DFT results

rev-vdW-DF2//r2SCAN+rVV10 gives the reaction Mo(CO)6 → MoC6O6(NH2)* (in which the surface's Si-N bond parts, with what it took from the surface in brackets) at a full inhibitor layer of HCOOH (bound by HCOOH + NH2* → CHO2* + NH3; 4.3 per nm²) on a-Si₃N₄ slab terminated by NH₂ (4.3 nm⁻²) and NH (4.3 nm⁻²) (slab cell with a surface area of 1.16 nm²) (remark: not checked against measurements; its edge-sharing tetrahedra may be unusually reactive; one patch of a glass that a learned potential made; the slab has a lower form) a transition-state energy relative to the separated reactants of 0.94 eV, an activation barrier from the adsorbed state of 1.40 eV, an inhibitor-induced shift in transition-state energy (inhibited minus uninhibited surface, each at its best site) of -0.10 eV and a reaction energy to the adsorbed products, relative to the separated reactants of -0.50 eV.
HSE06-D3(BJ)//r2SCAN+rVV10 gives the reaction O-H* + Ru(tmm)(CO)3 → O-Ru(CO)3(tmm·H)* (Ru(tmm)(CO)3 = tricarbonyl(trimethylenemethane)ruthenium) at a full inhibitor layer of butyltrihydroxysilane (bound by Si(nBu)(OH)3 + H* → SiC4H11O2* + H2O; 2.8 per nm²), less one molecule per cell, on amorphous SiO2 with 4.1 OH per nm² (1.45 nm² cell) (remark: not checked against measurements; one patch of a glass that a learned potential made; the slab has a lower form) a transition-state energy relative to the separated reactants of 0.35 eV, an activation barrier from the adsorbed state of 1.01 eV, an inhibitor-induced shift in transition-state energy (inhibited minus uninhibited surface, each at its best site) of 0.23 eV and a reaction energy to the adsorbed products, relative to the separated reactants of -0.49 eV.
optB88-vdW//r2SCAN+rVV10 predicts that the reaction Hf(NMe2)4 → HfC8H24N4(H)* (in which the surface's O-H bond parts, with what it took from the surface in brackets; Hf(NMe2)4 = tetrakis(dimethylamido)hafnium) at a full inhibitor layer of methoxytrimethylsilane (bound by SiMe3(OMe) + H* → SiC3H9* + CH4O; 2.5 per nm²), less one molecule per cell, on amorphous HfO₂ surface bearing 6.7 OH groups per nm² (slab cell with a surface area of 1.19 nm²) (remark: not checked against measurements; from a constrained structure, not a true saddle; one patch of a glass that a learned potential made) has a transition-state energy relative to the separated reactants of -0.99 eV, an activation barrier from the adsorbed state of 0.27 eV and an inhibitor-induced shift in transition-state energy (inhibited minus uninhibited surface, each at its best site) of 1.28 eV.
rev-vdW-DF2//r2SCAN+rVV10 gives the reaction O-H* + MoO2Cl2 → O-MoO2Cl* + HCl at a full inhibitor layer of methanesulfonic acid (bound by MeSO3H + OH* → CH3SO3* + H2O; 3.6 per nm²), less one molecule per cell, on amorphous Al₂O₃ surface bearing 7.2 OH groups per nm² (slab cell with a surface area of 1.11 nm²) (remark: not checked against measurements; one patch of a glass that a learned potential made; the slab has a lower form) a transition-state energy relative to the separated reactants of 0.23 eV, an activation barrier from the adsorbed state of 1.27 eV and an overall reaction energy, separated reactants to separated products of 0.01 eV.
rev-vdW-DF2//r2SCAN+rVV10 predicts that the reaction [C5H7O2]* + Mo(C6H6)2 → [C5H7O2]Mo(C6H6)* + C6H6 at a full inhibitor layer of acetylacetone (enol) (bound by Hacac → C5H7O2* + ½ H2; 2.7 per nm²) on bare (110) face of tungsten (slab cell with a surface area of 1.48 nm²) (remark: not checked against measurements; a structure isn't fully relaxed; from a constrained structure, not a true saddle) has a transition-state energy relative to the separated reactants of 1.71 eV.
r2SCAN+rVV10 predicts that the reaction SiH3(NiPr2) → SiH3* + NiPr2* (SiH3(NiPr2) = (diisopropylamino)silane) at a full inhibitor layer of butanethiol (bound by BuSH → C4H9S* + ½ H2; 5.7 per nm²), less one molecule per cell, on bare (0001) face of ruthenium (slab cell with a surface area of 1.57 nm²) (remark: not checked against measurements; from a constrained structure, not a true saddle; the inhibitors move aside, over an unknown barrier) has a transition-state energy relative to the separated reactants of 1.80 eV, an activation barrier from the adsorbed state of 2.34 eV and an inhibitor-induced shift in transition-state energy (inhibited minus uninhibited surface, each at its best site) of 4.72 eV.